DFT results

hybrid DFT (HSE06) run on an O vacancy near the interface of Al2O3 on GaN(0001), 3.2 Å into the amorphous Al2O3 from interface 2, the N face, (000-1), of GaN against Al2O3, at a site bonded to 3 Al (remark: one site in one model; the glass itself may hold the carrier; includes a wider rearrangement of the stack; not converged with the cell's size; a lower structure may be missing; this method missed its lab check; includes rebonding) finished: ET,vert(+1→+2) − EV(GaN) = 0.93 eV, Franck-Condon relaxation energy in charge state +2 after the vertical transition from +1 = 1.86 eV, mass-weighted distortion ΔQ (+2/+1) = 14.0 amu^½ Å
hybrid DFT (HSE06) run on an N vacancy near the interface of Si3N4 on the polar faces of GaN, 1.4 Å into the amorphous Si3N4 from interface 2, the N face, (000-1), of GaN against Si3N4, at a site bonded to 3 Si (remark: one site in one model; one charge is only metastable; this method missed its lab check; includes rebonding) finished: ET,vert(0→+1) − EV(GaN) = 1.22 eV, Franck-Condon relaxation energy in charge state +1 after the vertical transition from 0 = 2.09 eV, mass-weighted distortion ΔQ (+1/0) = 8.2 amu^½ Å
hybrid DFT (HSE06) run on interstitial H near the pseudomorphic Al0.25Ga0.75N/GaN(0001) interface, 2.5 Å into the Al0.25Ga0.75N from interface 1, the Ga face, (0001), of GaN against Al0.25Ga0.75N, bonded to 1 N at charge +1, bonded to 3 Ga at charge -1 (remark: one site in one model; one charge is only metastable; this method missed its lab check; includes rebonding) finished: ET,vert(0→+1) − EV(GaN) = 0.08 eV, Franck-Condon relaxation energy in charge state +1 after the vertical transition from 0 = 3.50 eV, mass-weighted distortion ΔQ (+1/0) = 5.9 amu^½ Å
hybrid DFT (HSE06) run on missing N atom near the interface of a SiO2 film on GaN(1-100), 0.6 Å deep in GaN from interface 2, site coordinated by 3 Ga and 1 Si (remark: one site in one model; a metastable level; the defect moves or rebonds away from this site; this method missed its lab check; includes rebonding) finished: ET,vert(0→+1) − EV(GaN) = 1.68 eV, Franck-Condon relaxation energy in charge state +1 after the vertical transition from 0 = 1.50 eV, mass-weighted distortion ΔQ (+1/0) = 7.1 amu^½ Å
hybrid DFT (HSE06) run on gallium vacancy near the heterointerface of pseudomorphic Al0.5Ga0.5N grown on GaN(0001), 6.0 Å into the Al0.5Ga0.5N from interface 2, the N-face (000-1) of GaN against Al0.5Ga0.5N, site bonded to 4 N (remark: one site in one model; one charge is only metastable; the defect moves or rebonds away from this site; includes a wider rearrangement of the stack; not converged with the cell's size; this method missed its lab check; includes rebonding) finished: ET,vert(+4→+3) − EV(GaN) = 0.61 eV, Franck-Condon relaxation energy in charge state +3 after the vertical transition from +4 = 0.78 eV, mass-weighted distortion ΔQ (+4/+3) = 12.9 amu^½ Å
hybrid DFT (HSE06) run on dangling bond on an N atom bonded to three Ga, near the HfO2–GaN(0001) interface, at a depth of 1.2 Å in GaN, measured from interface 2 between its N face (000-1) and HfO2 (remark: one site in one model; this method failed its lab check on Si and SiC; includes rebonding) finished: ET,vert(0→-1) − EV(GaN) = 1.71 eV, Franck-Condon relaxation energy in charge state -1 after the vertical transition from 0 = 1.00 eV, mass-weighted distortion ΔQ (0/-1) = 5.3 amu^½ Å
hybrid DFT (HSE06) run on H_i near the Al2SiO5/GaN(0001) interface, 5.1 Å into the GaN from interface 2, the N face, (000-1), of GaN against Al2SiO5, bonded to 1 Ga + 1 N at charge +1, bonded to 3 Ga at charge -1 (remark: one site in one model; a metastable level; this method missed its lab check) finished: ET,vert(0→-1) − EV(GaN) = 3.01 eV, Franck-Condon relaxation energy in charge state -1 after the vertical transition from 0 = 1.11 eV, ET,vert(-1→0) − EV(GaN) = 1.01 eV, Franck-Condon relaxation energy in charge state 0 after the vertical transition from -1 = 0.89 eV, mass-weighted distortion ΔQ (0/-1) = 2.2 amu^½ Å